Calculated properties

r²SCAN gives Rh9 Si2 Y3 Zn3 (space group P-62m) an Y-4d N(E_F) per eV per Y atom of 0.22, a Rh-4d N(E_F) per eV per Rh atom of 0.40, a Zn-3d N(E_F) per eV per Zn atom of 0.009 and a Si-3p N(E_F) per eV per Si atom of 0.17.